Simulation summary

Crystal; System; Method; Remark; Segregation energy at the most stable site, relative to an interstitial site in bulk Ru (negative = favorable segregation) [eV]
interfacial C at coincident Ru(0001)/w-AlN(000-1) (N-terminated); one solute atom per 0.76 nm², matched at 4:3 surface cells, rotated by 30°, AlN strained by 0.5% and 0.5%; GGA-PBEsol; "not checked against measurements; an idealized interface, with no sites tried inside the AlN"; -0.59